Calculated properties

| Compound | Space group | Method | Remark | ΔH_mix relative to RbI (Fm-3m) and RbH (Fm-3m) [meV/atom] |
|---|---|---|---|---|
| Rb2HI | P4/mmm | PET-OMAD-S (machine-learned potential) | doubtful: the cell and its end members may not have kept one structure | 91.44 |